When ML SnTe (structure type: SnS) (at +2% biaxial strain, in a form that is relaxed from a start with the two planes slid opposite ways, and the metals close together between the chalcogens, on the polar form's lattice) is calculated with DFT (LDA) (remark: not checked against measurements; the gap closes, so it's sensitive to the k-mesh), the energy relative to the polar phase is 265.18 meV per 4-atom cell.

We ran DFT (LDA) on an SnS-type monolayer of SnGeSe2 (Ge and Se above, Sn and Se below) (in a form with the polar displacement along the diagonal, on its own relaxed lattice) (remark: not checked against measurements) and found that its energy relative to the polar phase is 7.84 meV per 4-atom cell.

When SnS-type Janus monolayer PbSnTe₂ having Sn–Te atoms on the top face and Pb–Te atoms on the bottom face (PE phase, fixed FE cell) is calculated with DFT-PBEsol (remark: not checked against measurements; it has no polar well), the energy relative to the polar phase is 0.00 meV per 4-atom cell.

When an SnS-type monolayer of SnS (at -1% biaxial strain, in a form that is relaxed from a start with the two planes slid opposite ways, and the metals close together between the chalcogens, on the polar form's lattice) is calculated with DFT-r2SCAN (remark: not checked against measurements), the energy relative to the polar phase is 350.99 meV per 4-atom cell.

We ran DFT-r2SCAN on SnS-type Janus monolayer SnSiSe₂ having Si–Se atoms on the top face and Sn–Se atoms on the bottom face (displacement rotated to the zigzag direction, cell fixed to the polar phase) (remark: not checked against measurements; the gap closes away from the polar form, so it's sensitive to the k-mesh) and found that its energy relative to the polar phase is 792.70 meV per 4-atom cell.

When single layer Si₂SeTe of SnS type (upper: Si and Se, lower: Si and Te) (in a form that is relaxed from a start with the two planes slid opposite ways, and the metals close together between the chalcogens, on the polar form's lattice) is calculated with DFT (LDA) (remark: not checked against measurements; rough, as the gap is nearly or fully closed; the gap closes away from the polar form, so it's sensitive to the k-mesh; the gap closes, so it's sensitive to the k-mesh), the energy relative to the polar phase is -603.08 meV per 4-atom cell.